Simulation summary

- otherwise H-covered Si(001)-2×1 with rebonded SB steps, reaction Si(SiH3)4(g) → Si(SiH3)3* + SiH3* (dissociative adsorption) at two neighbouring rebonded atoms at a step's foot (bare Si and bare Si), 4.73 nm² cell: r2SCAN+rVV10 length after reaction of the shorter of the two Si-Si bonds formed 2.33 Å, length after reaction of the longer of the two Si-Si bonds formed 2.37 Å
- LaRh2Si2 [I4/mmm], r²SCAN geometry: r2SCAN with spin–orbit coupling + Boltzmann transport with a constant mean free path (remark: the same calculation in r2SCAN missed its lab check; a component's sign depends on the scattering that is assumed) ordinary low-field Hall coefficient RH for B ∥ a at 295 K (negative for electrons) 2.93 ×10⁻¹⁰ m³/C, initial slope dρ_H/dB of the ordinary Hall resistivity at 295 K for B ∥ c (negative if electron-like) -4.51 ×10⁻¹⁰ m³/C, directionally averaged low-field Hall coefficient R0 at T = 295 K 0.453 ×10⁻¹⁰ m³/C
- low quartz (silica), Os substitutional on Si (Os_Si), spin state with total moment 3 μB for defect charge -1 and 2 μB for defect charge -2, metastable form of the defect at charge -1: HISS + one-dimensional multiphonon theory with HSE06 coupling (remark: the repulsion is overstated; depends on where the coupling is taken; such values missed their lab check badly, and real capture can be far faster) electron trapping cross-section at 300 K, direct multiphonon mechanism, trap charge -1 before capture 5.8e-24 cm²
- reaction H2* → 2 H* on Mo/Si-terminated tetragonal MoSi2(110): optB88-vdW//rev-vdW-DF2 (remark: not checked against measurements) reaction energy with each species adsorbed separately 0.10 eV
- graphite(0001) slab, one impact of a neutral 42 eV Ar atom, incident along the normal, on a line that passes 0.70 Å from C at the top and 0.72 Å from C at the top, slab at 0 K: r2SCAN molecular dynamics (remark: one trajectory, not a mean) E_kin of the remaining atoms at the final time step (265 fs) 14.98 eV, ΔPE at the last time step (265 fs) 10.09 eV, final energy loss to the surrounding solid through damping after 265 fs 10.22 eV
- one H sitting in an O vacancy of amorphous In-Zn oxide having In:Zn = 2:1, one H–Zn bond (1.74 Å) and one H–In bond (1.90 Å), first O neighbour of H at 2.46 Å, defect in the -1 charge state: DFT-r2SCAN (remark: a learned potential made the glass; this method's wavenumbers just missed their lab check) harmonic ν_max of H 1350 cm^-1, net atomic charge of H from Bader analysis -0.44 e
- solid Ga(dmap)2(Me), P-1 molecular crystal with 2 formula units in the primitive unit cell: rev-vdW-DF2 (remark: this method missed its lab check on differences between like compounds; melting and decomposition are ignored; this method overstates metal-organics' vapor pressures, on average over tenfold; this functional's sublimation energies depend on the pseudopotentials) log₁₀(P_sat/Pa) at 25 °C -1.4, log₁₀(P_sat/Pa) at 50 °C 0.0, log₁₀(P_sat/Pa) at 100 °C 2.3, log₁₀(P_sat/Pa) at 150 °C 3.9, sublimation temperature at 1 Torr vapor pressure 370 K
- reaction Ti(N(CH3)2)2Cl2* → Ti(CH3NCH2)(N(CH3)2)Cl2* + H* on N/Ti-terminated TiN(100): rev-vdW-DF2 (remark: this method missed its lab check; the barrier may be too low, as DFT didn't follow the whole path) activation barrier relative to the adsorbed reactant 1.70 eV, apparent activation energy relative to the gas-phase reactant -1.68 eV
- amorphous Si3N4 with 4.3 NH2 and 4.3 NH per nm², reaction Si(nBu)(OH)3 → C4H11O3Si* + H* (by O-H scission, opening one of the surface's Si-N bonds; Si(nBu)(OH)3 = butyltrihydroxysilane), 1.16 nm² cell: optB88-vdW//r2SCAN+rVV10 (remark: r2SCAN+rVV10 missed its lab check on barriers; crowded by its periodic images; its edge-sharing tetrahedra may be unusually reactive; one patch of a glass that a learned potential made; the slab has a lower form) activation energy Ea referenced to the adsorbed state 0.99 eV, ΔETS (vs. separated reactants) -0.55 eV
- amorphous InGaZnO_x (In/Ga/Zn molar ratio 2/2/1), In atom (bonded to 4 O; 3.30 Å from the defect) at interstitial H (charge -1; as a hydroxyl; nearest metals Ga at 2.3 Å, In at 2.5 Å, In at 2.7 Å, In at 2.9 Å and Zn at 3.2 Å): DFT-r2SCAN (remark: not checked against measurements; a learned potential made the glass; metals trap two of the electrons, and in HSE06 such forms are almost never as stable as charge +1; without the cell's charged background, about 0.2 eV higher per unit of positive charge; with the core hole its sign may differ) initial-state indium 1s core-electron binding energy minus its mean value in the film without defects 0.36 eV, initial-state indium 1s core-electron binding energy minus that of the same atom without the defect 0.07 eV
- SrRu2P2 [I4/mmm], r²SCAN geometry: LAK average carrier speed at the Fermi level 6.03 ×10⁵ m/s
- bare CoSi2(111), ending in a Si-Co-Si trilayer, O atom (in C2F3O; bonded to C, and to Si of the surface) of reacted CF3COOH (split into OH (on Co and Si) and C2F3O (on Co and Si)), coverage 0.91 per nm²: r2SCAN on r2SCAN+rVV10 geometries (remark: other products may be lower) Bader charge on O in the ground state -1.31 e, q_Bader(O) with the core hole (hole charge included) -0.83 e, extra electrons in the adsorbate's Bader volumes with the core hole relative to the ground state (overestimate of charge transfer) 0.77
- amorphous InGaZnO_x (In/Ga/Zn molar ratio 1/2/1), O atom (bonded to 2 In and 1 Ga; 2.40 Å from the defect) at an O vacancy (charge 0; the missing O was bonded to 3 Ga; nearest metals Ga at 1.6 Å, Ga at 1.8 Å, Ga at 2.4 Å, Zn at 2.7 Å and Ga at 3.5 Å): DFT-r2SCAN (remark: not checked against measurements; a learned potential made the glass; with the core hole its sign may differ) initial-state oxygen 1s core-electron binding energy minus its mean value in the film without defects -0.02 eV, initial-state oxygen 1s core-electron binding energy minus that of the same atom without the defect 0.24 eV
- amorphous Al2O3 with 7.2 OH/nm², tetrakis(dimethylamido)molybdenum adsorbed on a full inhibitor layer of aniline (bound by aniline + OH* → C6H6N* + H2O; 4.5 per nm²), less one molecule per cell,, A = 1.11 nm² per cell: transition-state theory on HSE06-D3(BJ)//r2SCAN+rVV10 (remark: not checked against measurements; one patch of a glass that a learned potential made; the slab has a lower form; with estimated vibrations) common logarithm of k_des in s⁻¹ for the molecularly adsorbed species leaving intact at 150 °C 10.6, common logarithm of k_des in s⁻¹ for the molecularly adsorbed species leaving intact at 250 °C 12.2
- CH2CHCHCO adsorbed on the Ir (211) facet: detailed balance with unit sticking on optB88-vdW//rev-vdW-DF2 (remark: the same calculation in rev-vdW-DF2 missed its lab check on binding energies) common logarithm of the desorption rate coefficient k_des in s⁻¹ at 200 °C -17.4, common logarithm of the desorption rate coefficient k_des in s⁻¹ at 300 °C -11.2, common logarithm of the desorption rate coefficient k_des in s⁻¹ at 400 °C -6.8
- reaction 5 Ni(CH2CHCH2)2(g) + 3/2 [AlCl3]2(g) → Ni5Al3(s) + 11/2 C2H4(g) + 19/2 C2H2(g) + 9 HCl(g): rev-vdW-DF2 (remark: this method missed its lab check, putting depositions too far uphill) reaction energy without zero-point or thermal corrections 25.52 eV, Gibbs reaction energy at 200 °C, all gases at 1 bar each 11.34 eV, Gibbs reaction energy at 300 °C, all gases at 1 bar each 8.75 eV, Gibbs reaction energy at 400 °C, all gases at 1 bar each 6.15 eV